Simulation summary

Formula; Case; Theory; Remark; Result
strontium and molybdenum co-doped tetragonal-phase HfO₂ (P42/nmc), at 6.25% and 6.25% of cation sites, respectively; fully relaxed Hf₂₈Sr₂Mo₂O₆₄ supercell, one special quasi-random structure; PBEsol; "the same calculation in r2SCAN+rVV10 missed its lab check; the tetragonal cell is distorted, and is tetragonal only on average"; "⟨ε^S⟩, static relative permittivity 33.6; smallest principal static relative permittivity, strain-clamped 26.1; intermediate principal value of the clamped static dielectric tensor 33.0; largest principal low-frequency dielectric constant, clamped (fixed strain) 41.8"
HfO₂, tetragonal, S.G. P42/nmc, C on 3.12% of anion sites, compensating O vacancies on 3.12% of O sites; fully relaxed Hf₃₂C₂O₆₀ supercell; r2SCAN+rVV10; "this method missed its lab check; the tetragonal cell is distorted, and is tetragonal only on average"; "⟨ε^S⟩, static relative permittivity 37.7; smallest principal static relative permittivity, strain-clamped 21.5; intermediate principal value of the clamped static dielectric tensor 39.3; largest principal low-frequency dielectric constant, clamped (fixed strain) 52.3"
perovskite-type SrHfO₃ with 2 Er on the Hf sublattice and 1 vacancy on the O sublattice per 8 formula units; most stable configuration found, fully relaxed, Pm symmetry, pseudocubic a ≤ b ≤ c, clamped single-domain values at 0 K; PBEsol; the same calculation in r2SCAN+rVV10 missed its lab check; "mean static dielectric constant ε0 28.3; static dielectric constant along a 33.3; static κ along the b axis 25.5; static εr along c 26.0"
halite-structure MgO with 1 Ge at Mg sites plus 1 Mg vacancy, 16 formula units per cell; lowest-energy ordering found, zero-stress cell, space group I4/mmm, pseudocubic lattice parameters a ≤ b ≤ c, single domain at 0 K under fixed strain; r2SCAN+rVV10 with PBEsol's Born charges and ε∞; "this method missed its lab check; r2SCAN+rVV10 misses the rise in permittivity seen in real (Be,Mg)O films"; "mean static dielectric constant ε0 10.2; static dielectric constant along a 10.7; static κ along the b axis 10.7; static εr along c 9.11"
perovskite-type BaTiO₃ with 1 Ca on the Ti sublattice and 1 vacancy on the O sublattice per 8 formula units; 0 K clamped monodomain response, lowest-energy atomic arrangement found, zero-stress geometry in P1, axes apc ≤ bpc ≤ cpc; r2SCAN+rVV10 with PBEsol's Born charges and ε∞; "this method missed its lab check; functionals give different space groups; the cell is polar, so this may be a frozen ferroelectric's response"; "mean static dielectric constant ε0 76.0; static dielectric constant along a 185"
tetragonal P42/nmc Hf₀.₅Zr₀.₅O₂ with Pr substituting 12.5% of the cation sites and charge-compensating vacancies on 3.12% of the O sites; fully relaxed Hf₁₄Zr₁₄Pr₄O₆₂ supercell, one special quasi-random structure; HSE06; the same calculation in r2SCAN+rVV10 missed its lab check; "⟨ε^S⟩, static relative permittivity 49.2; smallest principal static relative permittivity, strain-clamped 25.8; intermediate principal value of the clamped static dielectric tensor 42.2; largest principal low-frequency dielectric constant, clamped (fixed strain) 79.6"
a (101) superlattice of rutile TiO2 and HfO2; 1 and 3 cation planes in turn, stress-free, space group Pc, the ideal rutile cell's axes, single domain at 0 K and fixed strain; r2SCAN+rVV10 with PBEsol's Born charges and ε∞; "this method missed its lab check; the cell is polar, so this may be a frozen ferroelectric's response; undoped rutile TiO2 comes out much too soft"; "mean static dielectric constant ε0 32.3; total (electronic + ionic) out-of-plane dielectric constant 33.1; static dielectric constant along a 28.4; static κ along the b axis 35.0; static εr along c 33.5"
tetragonal P42/nmc HfO₂ with La substituting 6.25% of the cation sites and charge-compensating vacancies on 1.56% of the O sites; Hf₃₀La₂O₆₃ SQS supercell, one configuration, matched to the polar phase's (111) plane at +3% biaxial strain, own lowest-energy orientation; r2SCAN+rVV10; "this method missed its lab check; the tetragonal cell is distorted, and is tetragonal only on average; linear only in small fields"; "⟨ε^S⟩, static relative permittivity 33.3; static relative permittivity perpendicular to the film plane, strain held fixed, 4-fold axis inclined about 55° to the normal 22.3; smallest principal static relative permittivity, strain-clamped 19.8; intermediate principal value of the clamped static dielectric tensor 24.3; largest principal low-frequency dielectric constant, clamped (fixed strain) 55.7"
perovskite (CaTiO₃)_8 containing 1 Ca-site Sr and 1 Ti-site Zr; one special quasirandom structure, stress-free geometry, space group P1, pseudocubic a ≤ b ≤ c, mechanically clamped single domain at 0 K; PBEsol; "the same calculation in r2SCAN+rVV10 missed its lab check; the perovskite cell's tilts and polarity may come from its cation order; the cell is polar, so this may be a frozen ferroelectric's response; r2SCAN+rVV10 overestimates undoped CaTiO3's permittivity"; "mean static dielectric constant ε0 135; static dielectric constant along a 164; static κ along the b axis 137; static εr along c 105"
Sr/Mo co-substituted Pca2₁ HfO₂ (Sr on 3.12% of cation sites, Mo on 3.12% of cation sites); fully relaxed Hf₃₀SrMoO₆₄ supercell, one special quasi-random structure; r2SCAN+rVV10; -; "⟨ε^S⟩, static relative permittivity 22.6; εaa(0) at fixed strain, a being the long axis 20.1; b-axis static k value at fixed strain 24.3; εc at fixed strain (static, polar axis) 23.5"
P21/c monoclinic Hf₀.₅Zr₀.₅O₂ with cation-site La (6.25%) and anion-site Cl (3.12%); fully relaxed Hf₁₅Zr₁₅La₂O₆₂Cl₂ supercell, one special quasi-random structure; r2SCAN; -; "⟨ε^S⟩, static relative permittivity 20.3; smallest principal static relative permittivity, strain-clamped 17.2; intermediate principal value of the clamped static dielectric tensor 21.4; largest principal low-frequency dielectric constant, clamped (fixed strain) 22.3"
perovskite SrTiO3 with 2 Pb for Sr in 8 formula units; one quasi-random cell, stress-free, space group Pm, pseudocubic axes a ≤ b ≤ c, single domain at 0 K and fixed strain; PBEsol; "the same calculation in r2SCAN+rVV10 missed its lab check; a very soft mode makes the permittivity uncertain along one axis; the cell is polar, so this may be a frozen ferroelectric's response; its symmetry isn't settled; omits the quantum motion that keeps real SrTiO3 non-polar"; "mean static dielectric constant ε0 610; static dielectric constant along a 1580; static κ along the b axis 129; static εr along c 108"
Sc/V co-substituted Pca2₁ Hf₀.₅Zr₀.₅O₂ (Sc on 9.38% of cation sites, V on 9.38% of cation sites); fully relaxed Hf₁₃Zr₁₃Sc₃V₃O₆₄ supercell, one special quasi-random structure; LDA; -; "⟨ε^S⟩, static relative permittivity 36.5; εaa(0) at fixed strain, a being the long axis 36.4; b-axis static k value at fixed strain 42.9; εc at fixed strain (static, polar axis) 30.2"
rock-salt MgO with 2 Al for Mg and 1 Mg vacancy in 16 formula units; lowest arrangement found, stress-free, space group I4/mmm, pseudocubic axes a ≤ b ≤ c, single domain at 0 K and fixed strain; LDA; "the same calculation in r2SCAN+rVV10 missed its lab check; r2SCAN+rVV10 misses the rise in permittivity seen in real (Be,Mg)O films"; "mean static dielectric constant ε0 12.3; static dielectric constant along a 17.7; static κ along the b axis 9.59; static εr along c 9.59"
a (110) superlattice of perovskite BaTiO3 and BaZrO3; 1 and 1 cation planes in turn, stress-free, space group P4mm, pseudocubic axes a ≤ b, single domain at 0 K and fixed strain; r2SCAN+rVV10 with PBEsol's Born charges and ε∞; "this method missed its lab check; the cell is polar, so this may be a frozen ferroelectric's response"; "mean static dielectric constant ε0 49.0; total (electronic + ionic) out-of-plane dielectric constant 60.4; static dielectric constant along a 60.4; static κ along the b axis 60.4; static εr along c 26.2"
periodic (110) heterostructure of alternating BaTiO₃ and BaSnO₃ perovskite layers; alternating 1 and 1 cation layers, zero stress, P4mm, pseudocubic a ≤ b, monodomain at 0 K, clamped; LDA; the same calculation in r2SCAN+rVV10 missed its lab check; "mean static dielectric constant ε0 27.3; total (electronic + ionic) out-of-plane dielectric constant 29.9; static dielectric constant along a 29.9; static κ along the b axis 29.9; static εr along c 22.3"